DFT results

Crystal & Symmetry & Functional & Result \\
\hline
LaIr2P & Cmcm & r²SCAN & avg. Bader charge (La) 1.60 e; avg. Bader charge (Ir) -0.72 e; avg. Bader charge (P) -0.16 e \\
Tl3AcSb2Te6 & C2/m & r2SCAN+rVV10 & avg. Bader charge (Tl) 0.44 e; avg. Bader charge (Ac) 1.87 e; avg. Bader charge (Sb) 0.68 e; avg. Bader charge (Te) -0.76 e \\
Au1 Ba1 Y1 & P4/nmm, tetragonal & r²SCAN & avg. Bader charge (Ba) 0.98 e; avg. Bader charge (Y) 1.46 e; avg. Bader charge (Au) -2.45 e \\
N2 S1 Ti2 & P6$_{3}$/mmc, hexagonal & r²SCAN & avg. Bader charge (Ti) 2.03 e; avg. Bader charge (N) -1.47 e; avg. Bader charge (S) -1.11 e \\
Bi2 Pb1 Se2 Te2 & R$\bar{3}$m, rhombohedral & r2SCAN+rVV10 & avg. Bader charge (Pb) 0.94 e; avg. Bader charge (Bi) 0.89 e; avg. Bader charge (Te) -0.45 e; avg. Bader charge (Se) -0.91 e \\
Br5 Pu1 Sn1 & P2$_{1}$/m, monoclinic & r2SCAN+rVV10 & avg. Bader charge (Pu) 1.91 e; avg. Bader charge (Sn) 1.20 e; avg. Bader charge (Br) -0.62 e \\
Al2 Au5 Cu2 & P1, triclinic & r²SCAN & avg. Bader charge (Cu) 0.24 e; avg. Bader charge (Au) -0.83 e; avg. Bader charge (Al) 1.84 e \\
Er1 La1 Te3 & Cmcm, orthorhombic & r2SCAN+rVV10 & avg. Bader charge (La) 1.74 e; avg. Bader charge (Er) 1.77 e; avg. Bader charge (Te) -1.17 e \\
Au4 La2 Sn1 Zn1 & P$\bar{3}$m1, trigonal & r²SCAN & avg. Bader charge (La) 1.66 e; avg. Bader charge (Au) -0.94 e; avg. Bader charge (Zn) 0.32 e; avg. Bader charge (Sn) 0.10 e \\
Ir1 Ru2 V1 & P1, triclinic & r²SCAN & avg. Bader charge (V) 1.20 e; avg. Bader charge (Ru) -0.26 e; avg. Bader charge (Ir) -0.69 e \\
Ga4 Ti2 Tm1 & I4/mmm, tetragonal & r²SCAN & avg. Bader charge (Tm) 1.50 e; avg. Bader charge (Ti) 1.04 e; avg. Bader charge (Ga) -0.90 e \\
Pa2 Rb3 Sc1 Te6 & C2/m, monoclinic & r2SCAN+rVV10 & avg. Bader charge (Rb) 0.76 e; avg. Bader charge (Sc) 1.65 e; avg. Bader charge (Pa) 1.76 e; avg. Bader charge (Te) -1.24 e \\